Simulation summary

When HfO₄V (I-4m2, tetragonal) is calculated with PBE (remark: doubtful: it includes the strain energy of another functional's geometry), the formation energy per atom is -2.9 eV per atom.

We ran PBEsol on an atomically thin sheet of CdI₂ (+0.75% in-plane biaxial strain) and found that its average distance from each atom to its closest neighbor is 2.981 Å, its geometric thickness (center to center of the outermost atoms) is 3.381 Å, its smallest first-neighbour distance of cadmium is 2.981 Å and its longest Cd bond length in the first coordination shell is 2.981 Å.

We ran PBE on Ag5CuSn6 (P-3m1) and found that its average volume per atom is 23 A^3/atom.

We ran PET-MAD-S 1.6 (machine-learned potential) on C₂MoN₃Ti₄ (R3m, rhombohedral) and found that its lowest Γ-point phonon frequency excluding acoustic modes (imaginary reported as negative) is 81.97 cm⁻¹.

We ran rVV10 on ordered Sn₀.₂Ge₀.₈Se₀.₂Te₀.₈ (Cm, monoclinic) ((100)-plane biaxial strain: -3%, cell clamped out of plane) (remark: doubtful) and found that its hole eff. mass (directional harmonic avg.) is 0.154 m₀ and its strain energy per atom is 14.01 meV/atom.

We ran r²SCAN on In2Ga3AlAs6 (P1) (-1.2% biaxial strain in the (001) plane) and found that its average volume per atom is 24 A^3/atom.

When C₃Hf₂V (P2₁/m, monoclinic) is calculated with PBEsol, the average volume per atom is 11 A^3/atom.

When AgCuS (Cmcm, orthorhombic) (biaxial ε∥ = +3%, (001) plane) is calculated with PBE, the longest Cu bond length in the first coordination shell is 2.404 Å and the strain along the (001) plane normal is -2.776 %.

When PbSnTi2O6 (P4/mmm) is calculated with PBEsol, the formation energy per atom is -2.4 eV per atom.

We ran PBEsol on ordered Cd₀.₅Zn₀.₅Se₀.₅Te₀.₅ (R3m, rhombohedral) (under uniaxial strain of +1.5% in the [1-100] direction) and found that its calculated Eg is 0.6 eV.

We ran SevenNet-0 (machine-learned potential) on ordered MoGe₀.₅Si₁.₅ (Amm2, orthorhombic) and found that its Hill-averaged shear modulus GH is 52.67 GPa and its modulus of elasticity (Hill average) is 144.9 GPa.

When ordered Mg₀.₂₅Cd₀.₂₅Zn₀.₅O (Cm, monoclinic) (under uniaxial strain of -3% in the [010] direction) is calculated with PBEsol, the average volume per atom is 13 A^3/atom.